| crystal | case | functional | remark | quadrupole coupling C_Q of ⁷¹Ga [MHz] | field-gradient asymmetry η |
|---|---|---|---|---|---|
| amorphous Ga2O3 | Ga atom (bonded to 5 O; 2.67 Å from the defect) at interstitial H (charge -1; as a hydroxyl; nearest metals Ga at 2.4 Å, Ga at 2.6 Å, Ga at 2.6 Å, Ga at 2.7 Å and Ga at 2.8 Å) | DFT-r2SCAN | such values missed their lab check; a learned potential made the glass; metals trap two of the electrons; includes a lasting rearrangement of the glass | -24.5 | 0.30 |